{"formula": "CsDyMo2O8", "sg": "P2/c", "xc": "HSE06", "remark": "4f levels left out", "calculated least direct gap [eV]": 5.02, "calculated band gap with spin-orbit coupling [eV]": 5.01}
{"formula": "Pr2Ti3O8Cl2", "sg": "Pbcn", "xc": "HSE06", "remark": "4f levels left out", "calculated least direct gap [eV]": 4.71, "calculated band gap with spin-orbit coupling [eV]": 4.70}